According to DFT (r2SCAN), Rb6CuSi2O8 [P-1] has an electron DOS mass m_de of 21 m_e, an effective conduction band density of states (300 K) of 2.3e+21 cm⁻³, an E(next same-spin CB) − E(lowest CB) of 1.15 eV, a m_h* (DOS) of 22 m_e, a VB effective density of states at 300 K of 2.5e+21 cm⁻³ and a ΔE to next VB (same spin) of 0.75 eV.
According to DFT (r2SCAN), antiperovskite Na3OCl has an electron DOS mass m_de of 0.39 m_e, an effective conduction band density of states (300 K) of 6e+18 cm⁻³, a ΔE to next CB of 3.18 eV, a hole eff. mass of 6.0 m_e, a m_h* (DOS) of 12 m_e and a VB effective density of states at 300 K of 1e+21 cm⁻³.
According to r²SCAN+U, ZnFe(CO3)2 [P-1, no. 2] has an electron DOS mass m_de of 4.8 m_e, an effective conduction band density of states (300 K) of 2.6e+20 cm⁻³, an E(next same-spin CB) − E(lowest CB) of 0.14 eV, a hole eff. mass of 43 m_e, a m_h* (DOS) of 19 m_e and a VB effective density of states at 300 K of 2.1e+21 cm⁻³.
According to r²SCAN+U, Mn5(SO4)(OH)8 [P-1, no. 2] has an electron DOS mass m_de of 0.47 m_e, an effective conduction band density of states (300 K) of 8.2e+18 cm⁻³, an E(next same-spin CB) − E(lowest CB) of 0.94 eV, a hole eff. mass of 23 m_e, a m_h* (DOS) of 9.2 m_e and a VB effective density of states at 300 K of 7e+20 cm⁻³.